First-principles data

DFT (r2SCAN) run on Rb2SrCd2S4 (C2/m) finished: mean Rb–neighbor distance (14 nearest neighbors) = 3.804 Å